DFT results

We ran HSE06+D3(BJ) on S₂Se₂TeTi (space group P-1, no. 2) (+3.6% biaxial strain in the (100) plane, other dimensions held) and found that its calculated band gap is 0.53 eV.
We ran GGA-PBEsol on K2TeBr4I2 (space group I4/m) and found that its calculated band gap is 1.73 eV.